Computed values

an interstitial hydrogen impurity at a Σ5 [001](310) symmetric tilt boundary in NiAl (CsCl structure) (1.29 solute atoms per nm²) was studied in r2SCAN (remark: not checked against measurements), where its E_seg at the most stable site vs. the same site type in bulk NiAl (negative if bound) equals -0.80 eV.